Computed values

PPd2 (space group Cmc21) / hybrid DFT (HSE06) / density of states within about 0.4 eV of the Fermi energy 0.238 states/eV per atom
AsMo2S2 (space group P21/m), (010) surface, 6.3 Å film / DFT (r2SCAN) / work function φ 4.87 eV
MoPt5 (space group Cmmm), (010) surface, 11.8 Å film / DFT-PBEsol / γ_surf 1.97 J m⁻²
Al6CoGe2 (space group P31m), neutral aluminum antisite on the germanium site (Al_Ge), 27-atom cell / hybrid DFT (HSE06) / density of states within about 0.4 eV of the Fermi energy 0.195 states/eV per atom
CoCu (space group P3m1), Ni substituting for Cu (site 4 of 4), 6.25% Ni / vdW-DF-cx / density of states within about 0.4 eV of the Fermi energy 0.787 states/eV per atom / spin polarization around the Fermi energy -50.09 % / net magnetic moment of the simulation cell (spin only) 25.26 μ_B / largest atomic spin magnetic moment 1.603 μ_B
L10 RhV / r2SCAN+D3(BJ) / density of states within about 0.4 eV of the Fermi energy 1.021 states/eV per atom
Cu7GaSi2 (space group I4/mmm) / DFT (LDA) / calculated bandgap energy 0.00 eV
H2SSeY2 (space group P-3m1), neutral sulfur antisite on the selenium site (S_Se), 54-atom cell / hybrid DFT (HSE06) / average outward displacement of the defect's nearest neighbors -0.024 Å / max. displacement of host atoms 0.040 Å
La2IrPd (space group P21/m), (010) surface, 6.5 Å film / DFT (r2SCAN) (remark: doubtful: it includes the strain energy of another functional's geometry) / γ_surf 1.14 J m⁻²
Ga3RhSr (space group I4mm), (100) surface, 8.7 Å film / rev-vdW-DF2 (remark: doubtful: it includes the strain energy of another functional's geometry) / γ_surf 0.98 J m⁻²
Ca4In2Pd3Pt (space group P1) / hybrid DFT (HSE06) / density of states within about 0.4 eV of the Fermi energy 0.321 states/eV per atom / formation energy referenced to the C2/c phases of Ca2Pt2In and Ca2Pd2In -1.602 meV atom⁻¹
AuGa2Pd2 (space group P4/mbm), (100) surface, 3.6 Å film / DFT-PBEsol / work function φ 4.49 eV
Al2O6PbZr (space group P-3m1), (11-20) surface, 3.4 Å film / HISS+SOC / calculated bandgap energy 4.17 eV
O7Ti2V2 (space group P-1) / HSEsol (remark: doubtful: the run may have ended in a false, metastable or unconverged electronic or spin state) / calculated bandgap energy 1.51 eV
AlMgZn (space group P-62m), cadmium-on-magnesium substitution (Cd_Mg), 16.7% Cd / hybrid DFT (HSE06) / density of states within about 0.4 eV of the Fermi energy 0.296 states/eV per atom
Al3Ga8 (space group C2/m), (100) surface, 8.5 Å film / hybrid DFT (HSE06) (remark: doubtful: it includes the strain energy of another functional's geometry) / γ_surf 0.57 J m⁻²
Ca2AsI (space group R-3m), (11-20) surface, 4.3 Å film / r2SCAN+rVV10 / γ_surf 0.73 J m⁻²
MnRhZr2, (110)-cut slab, about 11 Å thick / EV93 / density of states within about 0.2 eV of the Fermi energy 0.673 states/eV per atom / spin polarization around the Fermi energy -36.83 % / largest atomic spin magnetic moment 2.865 μ_B
Ag2Cu2In (space group R-3m), (10-11) surface, 5.0 Å film / r2SCAN+D3(BJ)-ATM (remark: doubtful: it includes the strain energy of another functional's geometry) / γ_surf 0.89 J m⁻²
CdHg2STe2 (space group Cmc21) / MS2 (remark: doubtful: it includes the strain energy of another functional's geometry) / E_f -0.25 eV atom⁻¹
AlAs4BGa2 (space group Cm), neutral arsenic vacancy (V_As) (site 4 of 4), 48-atom cell / DFT (LDA) / calculated E_gap (HOMO-LUMO) 0.000 eV
Si3VW4 (space group I4/mcm) / HSE12s / density of states within about 0.4 eV of the Fermi energy 0.407 states/eV per atom
MoSe2TaTe2 (space group P3m1) / SCAN+rVV10 / density of states within about 0.4 eV of the Fermi energy 0.326 states/eV per atom / spin polarization around the Fermi energy -17.34 %
AgCl6Li2Mn (space group P1) / DFT-PBEsol / largest atomic spin magnetic moment 3.629 μ_B